Task: estimate the r2SCAN result for tetragonal Y$_3$Pt$_2$ [P4/mbm].
Answer: spectral reflectance R(λ) at 450 nm 44 %, spectral reflectance R(λ) at 550 nm 54 %, spectral reflectance R(λ) at 633 nm 58 % and spectral reflectance R(λ) at 650 nm 59 %

Q: What does r2SCAN+rVV10 give for TiTa2S6 [C2/m]?
A: The spectral reflectance R(λ) at 450 nm is 23 %, the spectral reflectance R(λ) at 550 nm is 41 %, the spectral reflectance R(λ) at 633 nm is 42 % and the spectral reflectance R(λ) at 650 nm is 41 %.